Calculated properties

low-density non-crystalline InGaZnO4 (mass density 4.75 g/cm³), O atom (bonded to 2 In, 1 Ga and 1 Zn; 3.20 Å from the defect) at an O vacancy (charge +2; the missing O was bonded to 2 In and 1 Ga; nearest metals Ga at 1.7 Å, In at 2.5 Å, In at 2.7 Å, Zn at 3.1 Å and In at 3.4 Å) by r2SCAN (remark: not checked against measurements; a learned potential made the glass; without the cell's charged background, about 0.2 eV higher per unit of positive charge; with the core hole its sign may differ) => initial-state O 1s core-level shift (CLS) from the mean O binding energy in the defect-free film 0.12 eV, initial-state contribution to the O 1s binding energy shift, referenced to the same atom with no defect present 0.15 eV